First-principles data

## vacuum-separated ZrO$_{2}$ (101) slab containing 6 cation planes and constructed from the tetragonal structure (space group P42/nmc), 2 Al on Zr sites and 1 O vacancy per 45 Å² cell, dopants in the innermost layers, clean surfaces, indices of the 3.6 × 3.6 × 5.2 Å bulk cell
LDA on r2SCAN+rVV10 geometries results
remark: not checked against measurements; the doped film is only metastable
E$_{sol}$(Al) w.r.t. α-Al₂O₃ and monoclinic ZrO$_{2}$: 1.279 eV per Al
absolute change in vacuum-level offset upon doping: 0.07 eV

## reaction Rh(OH)$_{3}$⁺(g) → Rh(OH)$_{2}$(g) + OH⁺(g)
ωB97M-V//ωB97X-D3(BJ) results
remark: not checked against measurements
reaction energy for dissociation at 0 K: 6.30 eV

## an extra Al atom in hydrogenated amorphous silicon carbonitride (SiCN:H) with 39% H, charge +3, Fermi level at mid-gap, mean over cells' lowest sites
PBEsol on r2SCAN geometries results
remark: not checked against measurements; the glass is a bond-switching model; the glass settled further in some cells
E$_{sol}$ (ref. bulk Al): 4.49 eV
solution energy referenced to the isolated Al atom: 0.68 eV

## β-Si3N4 in P63/m, Ti on Si's site, charge -1, spin 1/2, about Cs symmetry, nucleus: Si with 4 N at 1.67 to 1.74 Å, 2.99 Å from the atom with the most spin, mean of 2 alike
hybrid DFT (HSE06) results
remark: the isotropic part lacks core polarization
smallest-magnitude principal value of the ²⁹Si hyperfine tensor: -28.9 MHz
middle principal silicon-29 HFC value by magnitude: -29.3 MHz
²⁹Si HF tensor principal value A$_{ii}$ (largest in magnitude): -34.3 MHz

## Zn in place of one Pd atom in the top plane of the Pd(111) surface
r2SCAN+rVV10 on rescaled rev-vdW-DF2 geometries results
remark: the same calculation in rev-vdW-DF2 missed its lab check on pure metals
substitutional formation energy E$_{form}$ (Zn supplied by solid zinc, Pd removed to solid palladium): -1.57 eV
E$_{seg}$ (vs. equivalent site 4.5 Å deep, negative when this site is preferred): 0.02 eV

## CoCp2 adsorbed on hydroxylated hexagonal La2O3(0001), with 10.0 OH per nm², undissociated, 0.83 molecules/nm²
RPBE-D3//r2SCAN+rVV10 results
remark: not checked against measurements; one of several forms of this termination; the surface is metastable, as it has a lower form
electronic adsorption energy ΔE$_{ads}$, exothermic negative: -0.74 eV

## amorphous In-Ga-Zn oxide (In:Ga:Zn = 4:1:1), O atom (bonded to 2 In, 1 Ga and 1 Zn; 3.91 Å from the defect) at an O vacancy holding two H (charge +2; as one H on metal and a hydroxyl; the missing O was bonded to 3 In and 1 Zn; nearest metals Zn at 1.9 Å, In at 2.1 Å, In at 2.2 Å, In at 2.4 Å and In at 3.6 Å)
HSE06 on r2SCAN geometries results
remark: such values missed their lab check; a learned potential made the glass
¹⁷O quadrupolar coupling constant C_Q: 1.89 MHz

## gaseous OsO3F⁺, singlet, cation of: fluorotrioxoosmium
ωB97X-D3(BJ) results
Hirshfeld charge of the osmium atom: 1.22 e
per-atom O Hirshfeld charge: -0.06 e
Hirshfeld charge of the fluorine atom: -0.04 e

## amorphous InGaZnO_x (In/Ga/Zn molar ratio 5/1/6), In atom (bonded to 5 O; 3.95 Å from the defect) at an O vacancy holding one H (charge +1; as H on metal; the missing O was bonded to 2 In and 2 Zn; nearest metals Zn at 2.0 Å, In at 2.3 Å, Zn at 2.4 Å, In at 2.5 Å and Zn at 2.9 Å)
LAK on r2SCAN geometries results
remark: such values missed their lab check, which had only other elements; a learned potential made the glass
¹¹⁵In quadrupolar coupling constant C_Q: 265 MHz

## surface-fluorinated monoclinic ZrO$_{2}$($\bar{1}$11) (F coverage: 18.0 atoms/nm²), reaction Zr* + TMEDA(g) → Zr(TMEDA)* (TMEDA = tetramethylethylenediamine) at a top Zr atom (originally bonded to already come out onto the surface, 6.4 Å from its site, and has 6 F), reconstructed surface, 1.33 nm² cell
HSE06-D3(BJ)//r2SCAN+rVV10 results
remark: not checked against measurements; the surface has many rebuilt forms, and lower ones may exist; the surface is metastable, as it has a lower form
ΔE$_{uptake}$ of the ligand: -2.49 eV

## a-SiO$_{2}$ slab with 4.1 surface OH per nm², reaction O-[C5H13O2Si]* + Mo(NtBu)2(NMe2)2 → O-Mo(NtBu)2(NMe2)* + [C5H13O2Si]NMe2 (Mo(NtBu)2(NMe2)2 = bis(tert-butylimido)bis(dimethylamido)molybdenum) at a full inhibitor layer of trimethoxy(propyl)silane (bound by Si(nPr)(OMe)3 + H* → SiC5H13O2* + CH4O; 2.8 per nm²), less one molecule per cell,, 1.45 nm² surface unit cell
r2SCAN+rVV10 results
remark: not checked against measurements; one patch of a glass that a learned potential made; the slab has a lower form
reaction energy from the separated reactants to the adsorbed products: 0.84 eV

## gas-phase dissociative electron capture by [NiCl$_{2}$(thf)] producing a free Cl atom and [NiCl(thf)]⁻ in the form of a weakly bound ion–molecule complex, thf: tetrahydrofuran
PBE0-D3(BJ)//ωB97X-D3(BJ) results
remark: not checked against measurements; a ground state's spin is unsure
thermochemical threshold at 0 K: 3.15 eV

## otherwise H-passivated Si(001)-2×1 surface, reaction SiH2Cl2(g) → SiH2Cl* + Cl* (dissociative adsorption) at the two atoms of one dimer (bare Ge and bare Ge), surface cell area 2.36 nm²
transition-state theory on ωB97M-V//r2SCAN+rVV10 results
remark: r2SCAN+rVV10 missed its lab check on barriers
log10 of the gas-surface reaction rate in s⁻¹ per free site at a reactant gas pressure of 1 Torr and 400 °C: 1.5
log10 of the gas-surface reaction rate in s⁻¹ per free site at a reactant gas pressure of 1 Torr and 600 °C: 1.5
log10 of the gas-surface reaction rate in s⁻¹ per free site at a reactant gas pressure of 1 Torr and 800 °C: 1.5
log10 of the gas-surface reaction rate in s⁻¹ per free site at a reactant gas pressure of 1 Torr and 1000 °C: 1.6
log10 of the rate constant in s⁻¹ from the adsorbed state at 400 °C: 8.7
log10 of the rate constant in s⁻¹ from the adsorbed state at 600 °C: 9.4

## Ge(001)-(2×1):H surface, band of the antisymmetric Ge-H stretch of GeH2 bonded to two Ge (2 modes per cell) at the reacting site before the step H* + H* → H2(g) (with both atoms from the first of two neighbouring top atoms that aren't dimerised (GeH-H and GeH-H); each site atom also has an outer H), 2.6 nm² supercell
rev-vdW-DF2 results
remark: not checked against measurements
out-of-plane IR intensity per cell: 11 km/mol

## an O vacancy with added NH near the interface of amorphous Al2O3 on amorphous InGaZnO4, 0.2 Å into the amorphous InGaZnO4 from interface 1
DFT (r2SCAN) results
remark: one site in one model; shallow levels aren't counted; the passivant doesn't stay bonded at the defect; includes a wider rearrangement of the stack
equilibrium charge state for E$_{F}$ = E$_{VBM}$ of a-InGaZnO$_{4}$: 4 e
stable charge state with the Fermi level at the conduction band minimum of a-InGaZnO$_{4}$: 0.00 e

## CH$_{3}$NH(ads) → CH$_{3}$N(ads) + H(ads) on Al-terminated Al$_{3}$Ta(110)
r2SCAN+rVV10//rev-vdW-DF2 results
remark: not checked against measurements
Δ$_{r}$E for separately adsorbed species: 0.41 eV